Computed values

- zinc-blende SiGe, germanium–silicon divacancy (V$_{\mathrm{Ge}}$–V$_{\mathrm{Si}}$), an ordered alloy, charge -3, spin 1/2, about C1 symmetry, nucleus: Ge with 3 Si at 2.43 to 2.45 Å, 3.3 Å from the atom with the most spin: PBEsol on HSE06 geometries (remark: sensitive to the k-mesh; rough, as it's sensitive to the k-mesh; the isotropic part lacks core polarization) isotropic ⁷³Ge hyperfine coupling a -4.63 MHz, axial ⁷³Ge hyperfine coupling b (A∥ = a + 2b) -0.12 MHz
- diamond-cubic Ge in Fd-3m, B on Ge's site next to a vacancy of Ge, at the measured lattice, charge 0, spin 1/2, about Cs symmetry, nucleus: Ge with 4 Ge at 2.45 to 2.47 Å, 2.47 Å from the atom with the most spin, mean of 2 alike: HSE06 (remark: sensitive to the k-mesh; the isotropic part lacks core polarization) isotropic ⁷³Ge hyperfine coupling a -6.83 MHz, axial ⁷³Ge hyperfine coupling b (A∥ = a + 2b) -2.24 MHz
- alpha-quartz germanium(IV) oxide in P3$_{1}$21, No. 152, Ge monovacancy (V$_{\mathrm{Ge}}$), charge -3, spin 1/2, about C1 symmetry, nucleus: Ge with 4 O at 1.73 to 1.77 Å, 1.77 Å from the atom with the most spin: DD-PBE0 on HSE06 geometries (remark: this charge is never the stable one; the isotropic part lacks core polarization) isotropic ⁷³Ge hyperfine coupling a 27.9 MHz, axial ⁷³Ge hyperfine coupling b (A∥ = a + 2b) 0.57 MHz